Crystal	Case	Method	Remark	Intrinsic coercive field from the path's steepest slope (forward) [MV/cm]	Intrinsic coercive field from the path's steepest slope (backward) [MV/cm]
polar Pca2₁ phase of Hf0.5Zr0.5O2 with 3.12 cat.% Co and compensating vacancies on 1.56% of O sites	stress-free, single Zr16Hf15CoO63 special quasirandom structure, collective polarization reversal through the Pbcm intermediate with oxygen crossing the cation planes	DFT-r2SCAN	the same calculation in r2SCAN+rVV10 missed its lab check; real films switch at far lower fields	16.1	16.2
polar orthorhombic (Pca21) HfO2 with Ba on 3.12% of the cation sites and compensating vacancies on 1.56% of the O sites	(001) film at -3% biaxial strain, one quasi-random Hf31BaO63 cell, uniform polarization reversal through the tetragonal structure	DFT (LDA)	the same calculation in r2SCAN+rVV10 missed its lab check; real films switch at far lower fields	18.3	9.6
orthorhombic Pca2_1 Hf0.5Zr0.5O2 with Gd and Ga on 3.12% and 3.12% of the cation sites and compensating V_O on 1.56% of the O sites	no applied stress, one quasirandom Hf15Zr15GdGaO63 supercell, single-domain homogeneous reversal by way of the T phase (P4_2/nmc)	DFT-PBEsol	the same calculation in r2SCAN+rVV10 missed its lab check; real films switch at far lower fields	9.0	7.2
polar Pca2₁ phase of ZrO2 with 6.25 cat.% Yb and compensating vacancies on 1.56% of O sites	zero stress, single Zr30Yb2O63 SQS cell, homogeneous polarization switching with polar and spacer layers interchanged	DFT-r2SCAN	the same calculation in r2SCAN+rVV10 missed its lab check; real films switch at far lower fields	7.5	6.1
ZrO2:Ce in the polar orthorhombic phase at 12.5% cation substitution, the dopants filling adjacent (010) cation planes in turn	stress-free Zr28Ce4O64 supercell, uniform polarization switching through the Pbcm phase, oxygen passing through the cation planes	DFT-r2SCAN	the same calculation in r2SCAN+rVV10 missed its lab check; real films switch at far lower fields	13.4	13.4
polar Pca2₁ phase of Hf0.5Zr0.5O2 with 6.25 cat.% Al and compensating vacancies on 1.56% of O sites	-3% biaxially strained (001) film, disorder represented by a single Hf15Zr15Al2O63 SQS, concerted polarization flip, polar and spacer layers exchanging roles	DFT-PBEsol	the same calculation in r2SCAN+rVV10 missed its lab check; real films switch at far lower fields	9.4	5.5
polar Pca2₁ phase of Hf0.5Zr0.5O2 with 6.25 cat.% Sc and compensating vacancies on 1.56% of O sites	(001) film with ε_xx = ε_yy = -3% in the film plane, one Hf15Zr15Sc2O63 SQS supercell, all polar units switched together via the tetragonal phase	DFT-r2SCAN	the same calculation in r2SCAN+rVV10 missed its lab check; real films switch at far lower fields	11.9	11.5
polar Pca2₁ phase of Hf0.5Zr0.5O2 with 12.5 cat.% In and compensating vacancies on 3.12% of O sites	zero stress, single Hf14Zr14In4O62 SQS cell, homogeneous polarization switching with polar and spacer layers interchanged	r2SCAN+rVV10	this method missed its lab check; real films switch at far lower fields	6.6	4.9